First-principles data

## wurtzite AlN [P63mc], P on Al's site, charge -2, Cs symmetry, atom: the defect's P, with 2 N and 2 Al as neighbours
r2SCAN meta-GGA results
single-atom spring constant k_max along the stiffest direction with all other atoms clamped: 18.1 eV/Å²
middle eigenvalue of the on-site force-constant matrix with all other atoms held fixed: 13.9 eV/Å²
smallest eigenvalue of the on-site force-constant matrix with all other atoms held fixed: 12.6 eV/Å²